Simulation summary

bare monoclinic HfO2(001), surface Hf atom (bonded to 5 O, and to C of the adsorbate; 0.8 Å below the adsorbate-free surface's top heavy atom) beside intact adsorbed SiMe4, coverage 0.95 per nm² | HSE06 ΔSCF on r²SCAN+rVV10 geometries (remark: its lab check passed, but had no case like this; the surface is metastable, as it has a lower form; less sure for a transition metal in a compound) | Hf 4f7/2 BE shift from the substrate signal: 0.14 eV
pristine β-Ga2O3(010), Hf atom (in C6H18HfN3; bonded to 3 N, and to 2 O of the surface) of the adsorbed product of the step Hf(NMe2)4 → Hf(NMe2)3* + NMe2*, coverage 0.73 × 10¹⁴ cm⁻² | PBEsol ΔSCF on r²SCAN+rVV10 geometries (remark: not checked against measurements; the surface is metastable, as it has a lower form; the product may have lower forms; less sure for a transition metal in a compound) | shift of the Hf 4f7/2 core-electron binding energy (CEBE) from that of Hf bonded to 4 N in an isolated Hf(NMe2)4 molecule: 1.68 eV
clean Ti(0001), Hf atom (in Cl2Hf; bonded to 2 Cl, and to 5 Ti of the surface) of reacted HfCl4 (split into Cl2Hf (on Ti) and 2 × Cl (on Ti)), coverage 0.84 × 10¹⁴ cm⁻² | RPBE ΔSCF on r²SCAN+rVV10 geometries (remark: not checked against measurements; other products may be lower; less sure for a transition metal in a compound) | E_B(Hf 4f7/2) + Φ(adsorbate-free surface) − E_B(Hf 4f7/2 of Hf bonded to 4 Cl in gas-phase HfCl4): -4.92 eV
bare Mo(110), Hf atom (bonded to 3 N and C, and to 3 Mo of the surface) of intact adsorbed HfCp(NMe2)3, coverage 0.89 per nm² | PBEsol ΔSCF on r²SCAN+rVV10 geometries (remark: not checked against measurements; partly dissociated, with a bond stretched by over 18%; less sure for a transition metal in a compound) | core-level Hf 4f7/2 binding-energy shift (relative to Hf bonded to 3 N and 5 C in gaseous HfCp(NMe2)3, after adding the adsorbate-free surface's work function): -0.54 eV
hydroxylated hexagonal La2O3(0001) surface at a coverage of 10.0 OH nm⁻², Hf atom (in C4H13HfN2O; bonded to O and 2 N, and to 3 O of the surface) of the adsorbed product of the step O-Hf(NMe2)3* + H2O → O-Hf(NMe2)2(OH)* + HNMe2 (earlier: Hf(NMe2)4 binds at O-H and loses NMe2 as HNMe2), coverage 0.83 × 10¹⁴ cm⁻² | PBEsol ΔSCF on r²SCAN+rVV10 geometries (remark: not checked against measurements; one of several forms of this termination; the surface is metastable, as it has a lower form; the product may have lower forms; a little less sure, as it converged slowly; less sure for a transition metal in a compound) | shift of the Hf 4f7/2 core-electron binding energy (CEBE) from that of Hf bonded to 4 N in an isolated Hf(NMe2)4 molecule: -1.35 eV
amorphous InGaZnO4 with 6.9 OH per nm², Hf atom (in C4H13HfN2O; bonded to O and 2 N, and to 2 O of the surface) of the adsorbed product of the step O-Hf(NMe2)3* + H2O → O-Hf(NMe2)2(OH)* + HNMe2 (earlier: Hf(NMe2)4 binds at O-H and loses NMe2 as HNMe2), coverage 0.86 per nm² | PBEsol ΔSCF on r²SCAN+rVV10 geometries (remark: not checked against measurements; one small patch, and a learned potential made the glass; the surface is metastable, as it has a lower form; the product may have lower forms; less sure for a transition metal in a compound) | shift of the Hf 4f7/2 core-electron binding energy (CEBE) from that of Hf bonded to 4 N in an isolated Hf(NMe2)4 molecule: 0.40 eV
ZnO(10-10) (wurtzite), hydroxylated, with 3.0 terminal OH/nm², 3.0 bridging OH/nm² and 3.0 H2O/nm², Hf atom (in C9H24HfN3; bonded to 3 N, and to 2 O of the surface) of the adsorbed product of the step O-H* + Hf(NEtMe)4 → O-Hf(NEtMe)3* + HNEtMe, coverage 0.75 × 10¹⁴ cm⁻² | HSE06 ΔSCF on r²SCAN+rVV10 geometries (remark: not checked against measurements; the product may have lower forms; less sure for a transition metal in a compound) | Hf 4f7/2 core-level shift (CLS) referenced to Hf coordinated by 4 N in the free Hf(NEtMe)4 molecule: -0.19 eV
clean NiSi(010) (Pnma setting, b the shortest axis), Hf atom (bonded to 4 N) of intact adsorbed Hf(NEtMe)4, coverage 0.44 × 10¹⁴ cm⁻² | PBEsol ΔSCF on r²SCAN+rVV10 geometries (remark: not checked against measurements; the thin slab distorts; the surface is metastable, as it has a lower form; less sure for a transition metal in a compound) | core-level Hf 4f7/2 binding-energy shift (relative to Hf bonded to 4 N in gaseous Hf(NEtMe)4, after adding the adsorbate-free surface's work function): 0.98 eV
β-Si3N4(0001) surface with 6.0 OH and 6.0 NH groups per nm², Hf atom (in C12H33HfN4; bonded to 4 N, and to O of the surface) of reacted Hf(NEtMe)4 (turned into C12H33HfN4 (with H from the slab, on O)), coverage 0.67 × 10¹⁴ cm⁻² | r²SCAN ΔSCF on r²SCAN+rVV10 geometries (remark: not checked against measurements; the surface is metastable, as it has a lower form; other products may be lower; less sure for a transition metal in a compound) | Hf 4f7/2 core-level shift (CLS) referenced to Hf coordinated by 4 N in the free Hf(NEtMe)4 molecule: 1.23 eV | initial-state contribution to the Hf 4f7/2 core-level shift relative to Hf bonded to 4 N in gaseous Hf(NEtMe)4: 2.02 eV | hafnium 4f7/2 core-level shift, final-state component, relative to Hf bonded to 4 N in gaseous TEMAH: -0.79 eV
anatase TiO2(001) hydroxylated to 4.7 terminal OH groups/nm², Hf atom (bonded to 4 Cl, and to 2 O of the surface) of intact adsorbed HfCl4, coverage 0.78 × 10¹⁴ cm⁻² | HSE06 ΔSCF on r²SCAN+rVV10 geometries (remark: not checked against measurements; the real surface's full reconstruction is left out; less sure for a transition metal in a compound) | Hf 4f7/2 binding energy shift relative to Hf bonded to 4 Cl in gas-phase HfCl4: -1.26 eV
α-cristobalite SiO2(101) surface with 4.9 single silanol groups per nm², Hf atom (in C8H19HfN2O2; bonded to 2 N and 2 O, and to 2 O of the surface) of the adsorbed product of the step O-Hf(NEtMe)3* + AcOH → O-Hf(NEtMe)2(OAc)* + HNEtMe (earlier: Hf(NEtMe)4 binds at O-H and loses NEtMe as HNEtMe), coverage 0.61 × 10¹⁴ cm⁻² | PBEsol ΔSCF on r²SCAN+rVV10 geometries (remark: not checked against measurements; the product may have lower forms; less sure for a transition metal in a compound) | Hf 4f7/2 core-level shift (CLS) referenced to Hf coordinated by 4 N in the free Hf(NEtMe)4 molecule: 0.92 eV
clean C54-TiSi2(001) slab, Hf atom (in C6H18HfN3; bonded to 3 N, and to 2 Si of the surface) of reacted HfCp(NMe2)3 (split into C6H18HfN3 (on Si and Ti) and C5H5 (on Ti)), coverage 0.64 × 10¹⁴ cm⁻² | PBEsol ΔSCF on r²SCAN+rVV10 geometries (remark: not checked against measurements; the thin slab distorts; the surface is metastable, as it has a lower form; other products may be lower; less sure for a transition metal in a compound) | core-level Hf 4f7/2 binding-energy shift (relative to Hf bonded to 3 N and 5 C in gaseous HfCp(NMe2)3, after adding the adsorbate-free surface's work function): -1.66 eV
SnO2(110) (rutile, clean surface), Hf atom (in C9H17HfN2; bonded to 2 N and 5 C, and to O of the surface) of reacted HfCp(NMe2)3 (split into C9H17HfN2 (on O) and C2H6N (on Sn)), coverage 0.78 × 10¹⁴ cm⁻² | HSE06 ΔSCF on r²SCAN+rVV10 geometries (remark: not checked against measurements; other products may be lower; less sure for a transition metal in a compound) | core-level shift (CLS) of Hf 4f7/2 referenced to Hf with 3 N and 5 C bonded neighbors in the isolated HfCp(NMe2)3 molecule: 1.68 eV